DFT results

Compound & Symmetry & System & Theory & Remark & Heat of formation [eV atom⁻¹] \\
\hline
orthorhombic AlCo$_3$Mn$_2$ & No. 65 & - & DFT-LDA & doubtful: it includes the strain energy of another functional's geometry & -0.15 \\
trigonal In$_2$SeTe & No. 164 & free-standing 2D crystal, number of layers: 1 & DFT-LDA & - & -0.32 \\
tetragonal CuPd$_2$V & No. 123 & - & r²SCAN & - & -0.19 \\
tetragonal Hf$_3$Mo$_8$Ti & No. 115 & - & PET-OMat-S (machine-learned potential) & - & -0.12 \\
tetragonal AsCuGeZr & No. 129 & - & GGA-PBEsol & - & -0.67 \\
orthorhombic AgCu$_9$ & No. 65 & - & GGA-PBEsol & - & 0.04 \\
monoclinic AcLaSe$_4$Tl$_2$ & No. 10 & - & r²SCAN & - & -1.66 \\
Sc3PtZn3Si2 & P-62m & - & r²SCAN & - & -0.82 \\
trigonal Ag$_3$Mg$_4$Rh$_2$ & No. 164 & - & OFR2 & - & -0.26 \\
orthorhombic BaSeTe & No. 44 & - & r²SCAN & - & -1.49 \\
Mg2RuIn & P63/mmc & - & r²SCAN & - & -0.08 \\
monoclinic Au$_2$Cu$_5$Pd$_4$ & No. 12 & - & PET-OMat-S (machine-learned potential) & - & -0.11 \\
monoclinic MoS$_2$Te$_2$Zr & No. 8 & free-standing 2D crystal, number of layers: 1 & rVV10 & - & -0.65 \\
tetragonal CaIn$_7$Pd$_2$ & No. 139 & - & HSE & doubtful: it includes the strain energy of another functional's geometry & -0.48 \\
monoclinic AsCrS$_4$ & No. 12 & - & SevenNet-0 (machine-learned potential) & doubtful: it includes the strain energy of another functional's geometry & -0.26 \\
rhombohedral O$_{12}$TaY$_6$ & No. 148 & - & r²SCAN & - & -3.66 \\